Simulation summary

| crystal | symmetry | method | remark | heat of formation [eV per atom] |
|---|---|---|---|---|
| Ge₃S₈Sn | P1 | r2SCAN | - | -0.33 |
| Mo₂NbTa | F4̄3m | rMS-RPBEl | - | -0.09 |
| La2Y3LiS8 | P1 | PBEsol | - | -2.11 |
| F₈HgSr₃ | Pm3̄m | PBEsol | - | -3.32 |
| CaCo₂Zr₂ | I4/mmm | HSE06 | - | 0.23 |
| Cd₇HgTe₈ | P3m1 | PBEsol | - | -0.35 |
| Mg2Zn3CdSe4Te2 | P1 | r2SCAN | - | -0.92 |
| ReS₃SeSn | P3m1 | PET-OMat-S (machine-learned potential) | doubtful: it includes the strain energy of another functional's geometry | -0.11 |